First-principles data

Ag2Mg4PdSn [#166], Sn_Mg^{×} defect (14-fold site), 32-atom cell by DFT (r2SCAN) => average outward relaxation of the first-neighbor shell around the defect 0.035 Å, maximum host-atom displacement 0.294 Å
PSU [#129], S_P^{×} defect, 24-atom cell by DFT (PBEsol) => average outward relaxation of the first-neighbor shell around the defect 0.063 Å, maximum host-atom displacement 0.163 Å
CdSTe2Zn2 [#156], Va_Cd^{×} defect, 24-atom cell by DFT (r2SCAN) => average outward relaxation of the first-neighbor shell around the defect -0.091 Å, maximum host-atom displacement 0.214 Å
CrRu5 [Cm], neutral Cr-on-Ru antisite (site 1 of 5), 36-atom cell by DFT (r2SCAN) => average outward relaxation of the first-neighbor shell around the defect -0.016 Å, maximum host-atom displacement 0.034 Å
Ag2Al4Ni [#107], Va_Al^{×} defect (next to 4 Ni), 35-atom cell by DFT (r2SCAN) => average outward relaxation of the first-neighbor shell around the defect 0.003 Å, maximum host-atom displacement 0.096 Å
As4CaMn6 [#187], Ca_As^{×} defect (9-fold site), 33-atom cell by DFT (r2SCAN) (remark: not the ground state) => average outward relaxation of the first-neighbor shell around the defect 0.181 Å, maximum host-atom displacement 0.203 Å
C3MoY3 [#63], Y_Mo^{×} defect, 28-atom cell by DFT (r2SCAN) => average outward relaxation of the first-neighbor shell around the defect 0.299 Å, maximum host-atom displacement 0.367 Å
In5GaSb6 [P2], neutral Ga-on-In antisite (site 3 of 3), 24-atom cell by DFT (r2SCAN) => average outward relaxation of the first-neighbor shell around the defect -0.119 Å, maximum host-atom displacement 0.122 Å
Hf3CN2 [P4/mmm], neutral N vacancy (site 2 of 3), 48-atom cell by DFT (r2SCAN) => average outward relaxation of the first-neighbor shell around the defect 0.007 Å, maximum host-atom displacement 0.022 Å
As4Cu3La2Pd [#115], Cu_La^{×} defect, 30-atom cell by DFT (r2SCAN) => average outward relaxation of the first-neighbor shell around the defect -0.008 Å, maximum host-atom displacement 0.361 Å
O9SnSr3Ti2 [#164], Va_Sr^{×} defect (site 2 of 2), 30-atom cell by DFT (r2SCAN) => average outward relaxation of the first-neighbor shell around the defect 0.039 Å, maximum host-atom displacement 0.110 Å
ordered In0.5Al0.5S [#62], Va_S^{×} defect (3-fold site), 32-atom cell by r2SCAN+rVV10 => average outward relaxation of the first-neighbor shell around the defect -0.203 Å, maximum host-atom displacement 0.269 Å
Mn6Co5Pt [Immm], neutral Co vacancy (site 2 of 3), 24-atom cell by DFT (PBEsol) => average outward relaxation of the first-neighbor shell around the defect -0.081 Å, maximum host-atom displacement 0.094 Å
TiGe3O8 [P2/m], neutral Ge vacancy (site 1 of 2), 48-atom cell by DFT (r2SCAN) => average outward relaxation of the first-neighbor shell around the defect 0.117 Å, maximum host-atom displacement 0.191 Å
ordered InSe0.75S0.25 [#156], Va_In^{×} defect (site 4 of 4), 32-atom cell by rev-vdW-DF2 => average outward relaxation of the first-neighbor shell around the defect 0.040 Å, maximum host-atom displacement 1.185 Å
Y4ScSe7 [Cm], neutral Sc-on-Y antisite (site 3 of 4), 36-atom cell by DFT (r2SCAN) => average outward relaxation of the first-neighbor shell around the defect -0.044 Å, maximum host-atom displacement 0.128 Å
CoFeGaTi [#216], Fe_Co^{×} defect, 32-atom cell by DFT (r2SCAN) => average outward relaxation of the first-neighbor shell around the defect -0.014 Å, maximum host-atom displacement 0.021 Å
Al2As5In4Sb [#156], In_As^{×} defect (site 1 of 5), 36-atom cell by DFT (r2SCAN) => average outward relaxation of the first-neighbor shell around the defect 0.107 Å, maximum host-atom displacement 0.228 Å
Eu2O6S [#15], Va_O^{×} defect (site 3 of 3), 36-atom cell by DFT (PBEsol) => average outward relaxation of the first-neighbor shell around the defect 0.187 Å, maximum host-atom displacement 0.399 Å
InGa3P2Sb2 [P-4m2], neutral In-on-Ga antisite (next to 4 Sb), 32-atom cell by DFT (r2SCAN) => average outward relaxation of the first-neighbor shell around the defect 0.121 Å, maximum host-atom displacement 0.124 Å
LaPd6In [P4/mmm], neutral La vacancy, 32-atom cell by DFT (r2SCAN) => average outward relaxation of the first-neighbor shell around the defect -0.089 Å, maximum host-atom displacement 0.179 Å
ordered Pb3CdSe0.5Te3.5 [#6], Va_Pb^{×} defect (site 1 of 6), 32-atom cell by DFT (r2SCAN) => average outward relaxation of the first-neighbor shell around the defect -0.009 Å, maximum host-atom displacement 0.222 Å
CoFe4Mn [#156], Mn_Fe^{×} defect (next to 3 Co, 6 Fe and 3 Mn), 54-atom cell by DFT (r2SCAN) => average outward relaxation of the first-neighbor shell around the defect 0.002 Å, maximum host-atom displacement 0.007 Å
CrCu2Pt9 [#123], Va_Pt^{×} defect (site 3 of 4), 48-atom cell by DFT (PBEsol) => average outward relaxation of the first-neighbor shell around the defect -0.047 Å, maximum host-atom displacement 0.052 Å
Mn2Pt9W [#123], Va_Mn^{×} defect, 24-atom cell by DFT (r2SCAN) => average outward relaxation of the first-neighbor shell around the defect -0.027 Å, maximum host-atom displacement 0.077 Å
Ba2I6KTl [#146], Va_I^{×} defect (site 1 of 2), 30-atom cell by DFT (r2SCAN) => average outward relaxation of the first-neighbor shell around the defect -0.271 Å, maximum host-atom displacement 0.988 Å
AlH3 [Cmcm], neutral Al vacancy (site 1 of 2), 72-atom cell by DFT (PBEsol) => average outward relaxation of the first-neighbor shell around the defect -0.351 Å, maximum host-atom displacement 1.838 Å
Ag2AuCa4 [#166], Va_Ca^{×} defect (5-fold site), 28-atom cell by DFT (r2SCAN) => average outward relaxation of the first-neighbor shell around the defect 0.158 Å, maximum host-atom displacement 0.286 Å
Ca2Cu3Ge4Zn [#115], Va_Ge^{×} defect (site 3 of 3), 30-atom cell by DFT (r2SCAN) => average outward relaxation of the first-neighbor shell around the defect -0.091 Å, maximum host-atom displacement 0.321 Å
ordered Hf0.5Ti4.5Ge3 [#149], Va_Ti^{×} defect (site 4 of 4), 32-atom cell by DFT (r2SCAN) => average outward relaxation of the first-neighbor shell around the defect -0.059 Å, maximum host-atom displacement 0.088 Å
CN4Nb3Ti2 [#187], Va_Ti^{×} defect, 40-atom cell by DFT (r2SCAN) => average outward relaxation of the first-neighbor shell around the defect 0.127 Å, maximum host-atom displacement 0.435 Å
CrRh2Se4 [#2], Va_Rh^{×} defect, 28-atom cell by DFT (r2SCAN) => average outward relaxation of the first-neighbor shell around the defect 0.023 Å, maximum host-atom displacement 0.323 Å